Simulation summary

According to r²SCAN, a Ba2InIrO6(1 1 1) slab [Fm-3m] (top layer a half layer of In, then BaO3) has a surface formation energy of 0.97 J m⁻².
At the r2SCAN+rVV10 level, a cesium sodium yttrium chloride(1 1 0) slab [Fm-3m] (top layer a half layer of Cl, then Cs2NaYCl2) shows a surface formation energy of 0.31 J m⁻².
At the r²SCAN level, a Ti5GaSb2(1 0 1) slab [I4/mcm] (top layer Ti, then Sb) shows a surface formation energy of 1.65 J m⁻².
According to r²SCAN, a LaPt2In7(1 0 3) slab [I4/mmm] (top layer a half layer of La, then In) has a surface formation energy of 0.93 J m⁻².
At the r²SCAN level, a Ti3W(2 0 -3) slab [P2_1/m] (top layer Ti (out of Ti3W), then Ti2W (out of Ti3W) and Ti3W) shows a surface formation energy of 2.08 J m⁻².
At the r²SCAN level, the (001) surface of PuPt [Cmcm] (ending in PuPt over PuPt) shows a surface formation energy of 1.30 J m⁻².
According to r2SCAN+rVV10, a Ca6Se5S(1 3 1) slab [C2/m] (top layer Ca6Se5S, then Ca6Se5S) has a surface formation energy of 0.57 J m⁻².
According to r²SCAN, a LiCa2InGe2(1 0 1) slab [Pnma] (top layer Li, then LiGe) has a surface formation energy of 0.99 J m⁻².
At the r²SCAN level, a Ca2ZnAsN(1 0 0) slab [P2_1/m] (top layer CaN, then Ca) shows a surface formation energy of 0.78 J m⁻².
According to r2SCAN+rVV10, a PdTe2O5(1 0 0) slab [C2/c] (top layer Te, then 2 O) has a surface formation energy of 0.34 J m⁻².
According to r²SCAN, a Ti5TaC4(0 0 1) slab [C2/m] (top layer a half layer of Ti, then Ti and C) has a surface formation energy of 2.28 J m⁻².
At the r2SCAN+rVV10 level, a Sr2Sb(0 0 1) slab [I4/mmm] (top layer Sr, then Sb) shows a surface formation energy of 0.56 J m⁻².
At the r2SCAN+U level, a BaCoO2(01-12) slab [P3_121] (top layer O, then O and Co) shows a surface formation energy of 0.78 J m⁻².
According to r²SCAN, a CaAu5(1 1 0) slab [F-43m] (top layer a half layer of Au, then CaAu3) has a surface formation energy of 0.93 J m⁻².
According to r²SCAN, an aluminum iodate(11-20) slab [P6_3] (top layer a half layer of Al, then O) has a surface formation energy of 0.65 J m⁻².
At the r2SCAN+rVV10 level, an AgCuTiTe3(0 1 0) slab [C2/m] (top layer AgCuTiTe3, then AgCuTiTe3) shows a surface formation energy of 0.51 J m⁻².
At the r²SCAN level, a Fe2AlB2(0 1 0) slab [Cmmm] (top layer a half layer of Al, then Fe) shows a surface formation energy of 2.42 J m⁻².
According to r²SCAN, a Mn3Pt(1 0 1) slab [I4/mmm] (top layer a half layer of Mn, then Mn and Pt) has a surface formation energy of 1.75 J m⁻².
At the r²SCAN level, a SrPtGe(1 0 0) slab [P2_13] (top layer Pt, then Sr) shows a surface formation energy of 1.09 J m⁻².
At the r²SCAN level, an Y5Rh2O12(1 1 -2) slab [C2/m] (top layer O, then RhO4) shows a surface formation energy of 1.04 J m⁻².
At the r²SCAN level, a GaRhF6(01-12) slab [R-3] (top layer F, then 2 F) shows a surface formation energy of 0.81 J m⁻².
According to r²SCAN, a Dy2AuAl6Si4(10-11) slab [R-3m] (top layer Dy, then Al) has a surface formation energy of 1.24 J m⁻².
At the r²SCAN level, a Cu2UO2(PO4)2(1 0 0) slab [C2/m] (top layer a half layer of Cu, then 2 O) shows a surface formation energy of 0.58 J m⁻².
At the r2SCAN+rVV10 level, the (110) surface of cubic BaCl2 [Fm-3m] (ending in half a plane of BaCl2 over BaCl2) shows a surface formation energy of 0.37 J m⁻².